First-principles data

* InAl2N3 (Cm): PBE mean distance from the In site to its 4 nearest neighbours 2.125 Å
* GaInAsSb (No. 8), (010) in-plane biaxial strain of +3%: PBEsol volume 30.0 Å³ per atom
* TaBiO4 (No. 65), relaxed from P2/m: PBEsol formation energy -2.10 eV per atom
* Al12Zr3Sc (No. 99): PBE formation energy -0.48 eV per atom
* AgBr, ultrathin sheet: HSE06 electron affinity 4.14 eV
* AlAgGe (No. 216): MACE-MPA-0 (machine-learned potential) elastic constant C11 62.99 GPa, elastic constant C12 63.44 GPa, elastic constant C44 -3.44 GPa
* NaLaPb2O6 (I-42m): SevenNet-l3i5+D3(BJ) (machine-learned potential) lowest optical phonon at the zone centre (negative if imaginary) -162.0 cm⁻¹
* pyrite-type IrO2: SevenNet-0 (machine-learned potential) bulk modulus 277 GPa
* AlGaIn2Sb4 (No. 115), (001) in-plane biaxial strain of -1.2%: MACE-MPA-0 (machine-learned potential) energy relative to the unstrained cell 1.634 meV/atom, mean in-plane stress, positive in tension -0.668 GPa
* ordered LaCl1.5I1.5 (No. 38): PBE+D3(BJ) longest distance from I to its first shell of neighbours 3.896 Å
* AlSc2N3 (No. 164): r2SCAN static dielectric constant 34.6
* 3R-MoS2 (No. 160), (0001) plane strained biaxially by -3%, remaining dimensions unchanged: non-SCC DFTB+LJ (tight binding) calculated band gap 2.44 eV